Q: What does PBEsol give for Hf3MgN4 in Pm-3m?
A: The unit-cell edge length a is 4.467 Å, the density ρ is 11.47 g/cm3 and the mean nearest-neighbor separation is 2.233 Å.